Q: What does transition-state theory on optB88-vdW//r2SCAN+rVV10 (no better than guessing on published processes) give for the initial uptake of MoO2Cl2 with no inhibitor on bare Mo(110) versus hydroxylated hexagonal La2O3(0001), with 10.0 OH per nm² (at 10 Pa precursor) (remark: r2SCAN+rVV10 missed its lab check on sticking probabilities; first steps on ideal surfaces, not a film's selectivity; the slab has a lower form; this approach missed its lab check on selectivity; uptake on La2O3 may be too high; uptake on Mo(110) may be too high)?
A: The log10 of the Mo(110)/La2O3 uptake rate ratio at 250 °C is 0.0 and the log10 of the Mo(110)/La2O3 uptake rate ratio at 400 °C is 0.0.